Calculated properties

crystal; system; functional; remark; result
[NiCl₃(OH)(H₂O)]²⁻ dianion in the aqueous phase; distorted trigonal bipyramidal, triplet; ωB97M-V/SMD//B3LYP-D4 with no outer waters; a species may have a lower form; "HOMO eigenvalue -8.814 eV; ε_LUMO (orbital may be diffuse) 0.809 eV; implicit-solvent free energy of solvation -771.4 kJ/mol; molecular dipole moment referenced to the center of mass 4.84 D"
aqueous [Bi(C₆H₅N₃)(OH)(H₂O)₆]²⁺ ion; "distorted dodecahedral, singlet, ligand bound by 1 ring N, protonated at ring N; ligand, in any protonation state: benzotriazole"; ωB97M-V/SMD//B3LYP-D4 with no outer waters; -; "HOMO eigenvalue -9.241 eV; ε_LUMO (orbital may be diffuse) 0.277 eV; implicit-solvent free energy of solvation -818.5 kJ/mol; molecular dipole moment referenced to the center of mass 4.28 D"
[Ni(SO₄)(H₂O)₅] (solvent: water); "octahedral, triplet, ligand bound by 1 sulfuryl O; ligand, in any protonation state: sulfate"; ωB97M-V/SMD//B3LYP-D4 with no outer waters; -; "HOMO eigenvalue -9.886 eV; ε_LUMO (orbital may be diffuse) 0.527 eV; implicit-solvent free energy of solvation -339.6 kJ/mol; net dipole moment 27.33 D"
[Mn(C₂H₄NO₂)(H₂O)₄]⁺ in aqueous solution; "octahedral, sextet, ligand bound by 1 amine N and 1 carboxyl O; ligand, in any protonation state: glycinate"; ωB97M-V/SMD//B3LYP-D4 with no outer waters; -; "HOMO eigenvalue -8.918 eV; ε_LUMO (orbital may be diffuse) 0.430 eV; implicit-solvent free energy of solvation -434.5 kJ/mol; molecular dipole moment referenced to the center of mass 21.49 D"
aqueous [Pt(C₃H₄N₂)(H₂O)₃]²⁺ ion; "square planar, singlet, ligand bound by 1 ring N, protonated at ring N; ligand, in any protonation state: imidazole"; ωB97M-V/SMD//B3LYP-D4 with no outer waters; -; "HOMO eigenvalue -9.559 eV; ε_LUMO (orbital may be diffuse) 0.291 eV; implicit-solvent free energy of solvation -854.8 kJ/mol; molecular dipole moment referenced to the center of mass 2.65 D"
[TeF₂(OH)₂] (solvent: water); SS-4 geometry, singlet spin state; ωB97M-V/SMD//B3LYP-D4 with no outer waters; -; "HOMO eigenvalue -11.307 eV; ε_LUMO (orbital may be diffuse) 0.228 eV; implicit-solvent free energy of solvation -84.3 kJ/mol; net dipole moment 4.65 D"
[MoOF₅]²⁻ dianion in the aqueous phase; octahedral structure, 2S + 1 = 2; ωB97M-V/SMD//B3LYP-D4 with no outer waters; -; "HOMO eigenvalue -8.251 eV; ε_LUMO (orbital may be diffuse) 0.686 eV; implicit-solvent free energy of solvation -841.5 kJ/mol; molecular dipole moment referenced to the center of mass 2.10 D"
CN⁻(aq); "singlet; ligand, in any protonation state: cyanide"; ωB97M-V/SMD//B3LYP-D4 with no outer waters; -; "HOMO eigenvalue -9.935 eV; ε_LUMO (orbital may be diffuse) 2.224 eV; implicit-solvent free energy of solvation -266.2 kJ/mol; molecular dipole moment referenced to the center of mass 0.54 D"
aqueous [AlF(H2O)5]²⁺; octahedral, singlet; ωB97M-V/SMD//B3LYP-D4 with no outer waters; -; "HOMO eigenvalue -12.737 eV; ε_LUMO (orbital may be diffuse) 0.251 eV; implicit-solvent free energy of solvation -1036.5 kJ/mol; molecular dipole moment referenced to the center of mass 12.92 D"
[Ru(C₃H₄N₂)(OH)(H₂O)₄]⁺ in aqueous solution; "octahedral, singlet, ligand bound by 1 ring N, protonated at ring N; ligand, in any protonation state: pyrazole"; ωB97M-V/SMD//B3LYP-D4 with no outer waters; -; "HOMO eigenvalue -7.518 eV; ε_LUMO (orbital may be diffuse) 0.509 eV; implicit-solvent free energy of solvation -300.5 kJ/mol; molecular dipole moment referenced to the center of mass 6.02 D"
[CrF(OH)(H₂O)₄]⁺ in aqueous solution; quartet state, octahedral geometry; ωB97M-V/SMD//B3LYP-D4 with no outer waters; -; "HOMO eigenvalue -10.044 eV; ε_LUMO (orbital may be diffuse) 0.424 eV; implicit-solvent free energy of solvation -448.1 kJ/mol; molecular dipole moment referenced to the center of mass 16.21 D"
[Cu(C₂H₃N₃)(H₂O)₂]⁺ in aqueous solution; "distorted T-shaped, singlet, ligand bound by 1 ring N, protonated at ring N; ligand, in any protonation state: 1,2,4-triazole"; ωB97M-V/SMD//B3LYP-D4 with no outer waters; -; "HOMO eigenvalue -8.934 eV; ε_LUMO (orbital may be diffuse) 0.540 eV; implicit-solvent free energy of solvation -284.6 kJ/mol; molecular dipole moment referenced to the center of mass 7.06 D"
[ZrF₂(OH)₃(H₂O)]- (solvent: water); oct., spin mult. 1; ωB97M-V/SMD//B3LYP-D4 with no outer waters; -; "HOMO eigenvalue -10.518 eV; ε_LUMO (orbital may be diffuse) 0.671 eV; implicit-solvent free energy of solvation -346.4 kJ/mol; molecular dipole moment referenced to the center of mass 8.32 D"
[WO₂(HPO₄)(H₂PO₄)(OH)(H₂O)]²⁻ dianion in the aqueous phase; "distorted octahedral, singlet, ligand bound by 2 phosphoryl O, protonated at phosphoryl O ×3; ligand, in any protonation state: phosphate"; ωB97M-V/SMD//B3LYP-D4 with no outer waters; -; "HOMO eigenvalue -10.003 eV; ε_LUMO (orbital may be diffuse) 0.773 eV; implicit-solvent free energy of solvation -781.2 kJ/mol; molecular dipole moment referenced to the center of mass 16.33 D"
C₃H₅NO₂S²⁻(aq); "singlet; ligand, in any protonation state: L-cysteinate"; ωB97M-V/SMD//B3LYP-D4 with no outer waters; -; "HOMO eigenvalue -6.963 eV; ε_LUMO (orbital may be diffuse) 1.142 eV; implicit-solvent free energy of solvation -797.3 kJ/mol; molecular dipole moment referenced to the center of mass 2.19 D"
[Ce(HO₂)₃(H₂O)₄]⁺ in aqueous solution; "roughly bicapped square antiprismatic, singlet, ligand bound by 3 O and 3 OH, protonated at coordinated O ×3; ligand, in any protonation state: peroxide"; ωB97M-V/SMD//B3LYP-D4 with no outer waters; -; "HOMO eigenvalue -10.099 eV; ε_LUMO (orbital may be diffuse) -0.983 eV; implicit-solvent free energy of solvation -393.6 kJ/mol; molecular dipole moment referenced to the center of mass 8.62 D"